Co₂LaP₂ in P4/nmm; r²SCAN+rVV10 (remark: doubtful: it includes the strain energy of another functional's geometry); ΔEf: -0.97 eV atom⁻¹